Computed values

We ran transition-state theory on r2SCAN+rVV10 on bis(cyclopentadienyl)dimethylhafnium adsorbed on a full inhibitor layer of butylphosphonic acid (bound by BuPO3H2 + OH* → PC4H10O3* + H2O; 3.4 per nm²), less one molecule per cell, on amorphous SiO2 surface bearing 4.1 OH groups per nm² (1.45 nm² cell, gas at 10 Pa) (remark: not checked against measurements; one patch of a glass that a learned potential made; the slab has a lower form; with estimated vibrations) and found that its log10 θ_eq of the intact molecule at 250 °C, neglecting reactions is -7.1.

We ran transition-state theory on optB88-vdW//r2SCAN+rVV10 on MoCl5 adsorbed on a full inhibitor layer of acetic acid (bound by AcOH + OH* → C2H3O2* + H2O; 5.4 per nm²) on amorphous Al2O3 with 7.2 OH per nm² (1.11 nm² cell, gas at 10 Pa) (remark: not checked against measurements; one patch of a glass that a learned potential made; the reference layer relaxed to a lower form; the slab has a lower form; with estimated vibrations) and found that its log10 θ_eq of the intact molecule at 400 °C, neglecting reactions is -6.8.

We ran transition-state theory on optB88-vdW//r2SCAN+rVV10 on bis(cyclopentadienyl)dihydridomolybdenum adsorbed on a full inhibitor layer of acetylacetone (enol) (bound by Hacac + NH2* → C5H7O2* + NH3; 3.4 per nm²) on amorphous Si3N4 with 4.3 NH2 and 4.3 NH per 100 Å² of surface (1.16 nm² cell, gas at 10 Pa) (remark: not checked against measurements; one patch of a glass that a learned potential made; the slab has a lower form; with estimated vibrations) and found that its log10 θ_eq of the intact molecule at 250 °C, neglecting reactions is -6.0.

When NH3 adsorbed on a full inhibitor layer of aniline (bound by aniline → C6H6N* + ½ H2; 2.0 per nm²) on bare (110) face of tungsten (1.48 nm² cell, gas at 10 Pa) is calculated with transition-state theory on r2SCAN+rVV10 (remark: this method missed its lab check on layers' densities and losses; the reference surface relaxed to a lower form), the log10 θ_eq of the intact molecule at 250 °C, neglecting reactions is -5.4.

When bis(ethylcyclopentadienyl)ruthenium adsorbed on a full inhibitor layer of butanethiol (bound by BuSH + OH* → C4H9S* + H2O; 2.7 per nm²), less one molecule per cell, on amorphous TiO2 with 4.1 OH per nm² (1.46 nm² cell, gas at 10 Pa) is calculated with transition-state theory on HSE06-D3(BJ)//r2SCAN+rVV10 (remark: not checked against measurements; one patch of a glass that a learned potential made; with estimated vibrations), the log10 θ_eq of the intact molecule at 250 °C, neglecting reactions is -6.1.

When MoO2Cl2 adsorbed on a full inhibitor layer of pivalic acid (bound by tBuCOOH → C5H9O2* + ½ H2; 3.9 per nm²), less one molecule per cell, on pristine (100) surface of TiN (1.78 nm² cell, gas at 10 Pa) is calculated with transition-state theory on r2SCAN+rVV10 (remark: not checked against measurements; it binds more strongly between the inhibitors; the adsorbed precursor is ionized, so this holds only at about one per cell; with estimated vibrations), the log10 θ_eq of the intact molecule at 400 °C, neglecting reactions is -7.3.

We ran transition-state theory on rev-vdW-DF2//r2SCAN+rVV10 on RuO4 adsorbed on a full inhibitor layer of (dimethylamino)dimethyl(octyl)silane (bound by SiMe2(nOct)(NMe2) → SiC12H28N* + ½ H2; 1.3 per nm²), less one molecule per cell, on bare (111) face of copper (1.48 nm² cell, gas at 10 Pa) (remark: not checked against measurements; with estimated vibrations) and found that its log10 θ_eq of the intact molecule at 250 °C, neglecting reactions is 0.0.

We ran transition-state theory on rev-vdW-DF2//r2SCAN+rVV10 on tetrakis(dimethylamido)titanium adsorbed on amorphous HfO2 surface bearing 6.7 OH groups per nm² (1.19 nm² cell, gas at 10 Pa) (remark: not checked against measurements; includes a rearrangement of the surface; one patch of a glass that a learned potential made) and found that its log10 θ_eq of the intact molecule at 250 °C, neglecting reactions is -5.9.

When acetylacetone (enol) adsorbed on bare (111) face of platinum (1.07 nm² cell, gas at 10 Pa) is calculated with transition-state theory on r2SCAN+rVV10 (remark: its electronic state is in doubt), the log10 θ_eq of the intact molecule at 250 °C, neglecting reactions is -0.8.

We ran transition-state theory on r2SCAN+rVV10 on MoO2Cl2 adsorbed on a full inhibitor layer of acetic acid (bound by AcOH + OH* → C2H3O2* + H2O; 5.7 per nm²), less one molecule per cell, on wurtzite CoO(0001) with 5.7 bridging OH per nm² (a model of native cobalt oxide) (1.40 nm² cell, gas at 10 Pa) (remark: not checked against measurements; with estimated vibrations) and found that its log10 θ_eq of the intact molecule at 400 °C, neglecting reactions is -0.1.

When bis(ethylcyclopentadienyl)ruthenium adsorbed on a full inhibitor layer of butylphosphonic acid (bound by BuPO3H2 → PC4H10O3* + ½ H2; 5.7 per nm²) on bare (0001) face of ruthenium (1.57 nm² cell, gas at 10 Pa) is calculated with transition-state theory on optB88-vdW//r2SCAN+rVV10 (remark: not checked against measurements; the reference layer relaxed to a lower form; with estimated vibrations), the log10 θ_eq of the intact molecule at 250 °C, neglecting reactions is -5.5.

We ran transition-state theory on HSE06-D3(BJ)//r2SCAN+rVV10 on H2 adsorbed on 2×1-reconstructed Si(100) with both atoms of each dimer terminated by one H apiece (1.18 nm² cell, gas at 10 Pa) (remark: not checked against measurements) and found that its log10 θ_eq of the intact molecule at 250 °C, neglecting reactions is -7.3.